First-principles data

With PBEsol, we obtain for S at the asymmetric 60° grain boundary (-9 3 4)/(-5 -1 20) in C11b MoSi2 (most stable arrangement found, 3.32 solute atoms per nm²) (remark: not checked against measurements; the solute changed the boundary's structure; a lower structure may exist) a segregation energy from its most stable site in bulk MoSi2 (negative if bound) (mean per solute atom) of -6.35 eV.